Calculated properties

[HSE06 ΔSCF on r²SCAN geometries] monoclinic HfO2 in P21/c, iridium interstitial (Ir_i), charge -1, atom: Ir with 4 O at 2.00 to 2.55 Å and 5 Hf at 2.59 to 2.80 Å, part of the defect (remark: such values missed their lab check, which had only other elements; the frozen core may make Ir's shifts too large): Ir 4f core-level shift with respect to Ir_Hf in the -1 charge state = -3.16 eV